Simulation summary

r²SCAN predicts that Y₆InSi₂ (Immm) has a states at the Fermi level of 0.61 per eV per atom. r²SCAN gives inverse perovskite Ti₃InC a shear modulus of 98.3 GPa, a Young's modulus of 244 GPa, a Poisson ratio of 0.24, a density of 5.93 g/cm³, a hydrostatic bulk modulus of 157 GPa and a universal anisotropy index of 0.08.